Crystal  Space group  System  Functional  Remark  ⁵⁹Co nuclear quadrupole coupling constant [MHz]  Electric field gradient asymmetry parameter
4H-silicon carbide  P63mc, No. 186  cobalt interstitial, 4H polytype, charge +1, spin 1, about C3v symmetry, nucleus: Co with 6 C at 2.12 to 2.29 Å and 6 Si at 2.12 to 2.53 Å, part of the defect and with the most spin  HSE06 hybrid DFT  not checked against measurements  -7.73  0.00